| Crystal | Symmetry | Case | Theory | Remark | Defect formation energy [eV] |
|---|---|---|---|---|---|
| ordered Sn0.375Ge0.625 | P3m1 | neutral Sn vacancy (next to 3 Ge and 1 Sn), 32-atom supercell, Sn-rich conditions | DFT (PBE) | - | 0.50 |
| GaN3Sc2 | P3m1 | neutral Sc vacancy (site 3 of 4), 36-atom host supercell, chemical potentials taken from the elemental phases | DFT (PBE) | - | 9.80 |
| Si2N2O | Cmc21 | neutral O interstitial, 30-atom cell, from the pure elements | r²SCAN+D3(BJ) | doubtful: it includes the strain energy of another functional's geometry | 1.45 |
| Sn3SiO8 | Cmmm | neutral Sn vacancy (site 1 of 2), 24-atom cell, from the pure elements | DFT (PBEsol) | - | 10.78 |
| MoN | P63/mmc | neutral Mo vacancy (site 1 of 2), 32-atom cell, Mo-rich | DFT (PBEsol) | - | 1.51 |
| CGeSi2 | P3m1 | neutral C vacancy (site 1 of 2), 32-atom host supercell, chemical potentials taken from the elemental phases | DFT (PBE) | doubtful | -1.20 |
| ordered In0.25Ga0.25Al0.5N | P-42m | neutral In vacancy, 64-atom host supercell, chemical potentials taken from the elemental phases | PET-OMat-S+D3(BJ) (machine-learned potential) | - | 6.02 |
| Al3Ga3PSb5 | P3m1 | neutral Ga vacancy (site 2 of 3), 36-atom host supercell, chemical potentials taken from the elemental phases | PW91 | doubtful: it includes the strain energy of another functional's geometry | 1.43 |
| InP | - | neutral P vacancy, 32-atom supercell, In-rich conditions | PBE+D3(BJ) | doubtful: it includes the strain energy of another functional's geometry | 2.37 |
| alpha-Si3N4 | P31c | neutral Si vacancy (site 2 of 2), 28-atom cell, N-rich | PET-OMat-S+D3(BJ) (machine-learned potential) | - | 8.78 |
| 6R-CaSi2 | R-3m | neutral Si vacancy (site 2 of 2), 24-atom cell, Si-rich | MS2 | doubtful: it includes the strain energy of another functional's geometry | 2.55 |
| L12 Co3W | - | neutral B at an interstitial site, 32-atom host supercell, chemical potentials taken from the elemental phases | DFT (PBE) | - | 0.07 |
| GaSe2Tl | P-6m2 | neutral H at an interstitial site, 32-atom host supercell, chemical potentials taken from the elemental phases | PET-OMAD-S+D3(BJ) (machine-learned potential) | - | 0.69 |
| Al3As2P | I-4m2 | neutral P vacancy, 30-atom host supercell, chemical potentials taken from the elemental phases | r2SCAN meta-GGA | - | 4.89 |
| BiKS2 | R-3m | neutral Bi-on-K antisite defect, 28-atom host supercell, chemical potentials taken from the elemental phases | SevenNet-l3i5 (machine-learned potential) | - | 2.70 |
| CoNi3Si8 | C2/m | neutral Si vacancy (site 2 of 4), 36-atom cell, from the pure elements | r2SCAN meta-GGA | - | 1.06 |